DFT results

GGA-PBEsol run on In2Ga2SSe3, two-dimensional (2D) nanosheet, under an in-plane biaxial strain of +0.75% (remark: doubtful) finished: harmonic average of the effective mass of holes over crystal directions = 2.925 m_e
PBEsol+D3 run on magnesium monoxide (MgO) (space group Fm-3m), under uniaxial strain of +1% in the [111] direction finished: harmonic average of the effective mass of holes over crystal directions = 0.873 m_e